| formula | case | method | remark | shortest distance from O vacancy to N [Å] | shortest N–N distance [Å] | average bond vector change in regions remote from the dopants [Å] |
|---|---|---|---|---|---|---|
| unsupported (001) nanosheet comprising 6 cationic layers of orthorhombic Pca21-ZrO2 | polar axis c, 1×2 cell, with 2 × (OH⁻ added on the positive face and H⁺ added on the negative face), doped with 2 N for O and 1 O vacancy per 53 Å² cell, dopants in the outermost cation layer at the polarization's negative face | r2SCAN+rVV10 | not checked against measurements | 2.45 | 3.33 | 0.01 |